Compound  Symmetry  Case  Method  Remark  Result
α-quartz SiO2  P3221  C on Si's site next to interstitial Cu, charge +2, spin 1/2, about C1 symmetry, nucleus: O with 2 Si at 1.62 to 1.64 Å, 2.49 Å from the atom with the most spin  r2SCAN on HSE06 geometries  in a test radical the isotropic part was over 25% off the all-electron value  ¹⁷O isotropic hyperfine coupling constant -8.07 MHz; electron–nuclear dipolar coupling constant T for ¹⁷O (A∥ = A_iso + 2T) -2.21 MHz
monoclinic hafnia  P2_1/c, monoclinic  point defect Mn(Hf), charge +1, spin 2, about C1 symmetry, nucleus: O with 3 Hf at 2.05 to 2.14 Å, 5.19 Å from the atom with the most spin  DFT-HSE06  the ground state is unsure  ¹⁷O isotropic hyperfine coupling constant -3.02 MHz; electron–nuclear dipolar coupling constant T for ¹⁷O (A∥ = A_iso + 2T) -3.49 MHz; site spin magnetisation (Voronoi-cell integration) 0.080 electrons; spin-up minus spin-down s occupation in the atom's PAW sphere 0.002 electrons; site-projected net spin of p character (PAW sphere) 0.071 electrons
alpha-aluminum oxide  R-3c, rhombohedral  point defect As(O), charge 0, spin 1/2, about C2 symmetry, nucleus: O with 4 Al at 1.85 to 1.95 Å, 2.96 Å from the atom with the most spin, mean of 2 alike  PBEsol on HSE06 geometries  -  ¹⁷O isotropic hyperfine coupling constant -7.75 MHz; electron–nuclear dipolar coupling constant T for ¹⁷O (A∥ = A_iso + 2T) -2.47 MHz; CQ(¹⁷O) -2.46 MHz; site spin magnetisation (Voronoi-cell integration) 0.018 electrons
InGaZnO4 (IGZO)  P2/m, monoclinic  Zn(Ga)-N(O) complex, Ga and Zn ordered in rows, charge +1, spin 1/2, on the O site with 2 Ga and 2 Zn at a mean 1.99 Å, about Cs symmetry, nucleus: O with 1 Ga at 1.88 Å and 3 Zn at 1.96 to 2.20 Å, 3.25 Å from the atom with the most spin, mean of 2 alike  DFT-HSE06  this charge is never the stable one  ¹⁷O isotropic hyperfine coupling constant -3.61 MHz; electron–nuclear dipolar coupling constant T for ¹⁷O (A∥ = A_iso + 2T) -1.62 MHz; CQ(¹⁷O) 2.84 MHz; quadrupolar asymmetry parameter ηQ 0.83; site spin magnetisation (Voronoi-cell integration) 0.008 electrons; site-projected net spin of p character (PAW sphere) 0.007 electrons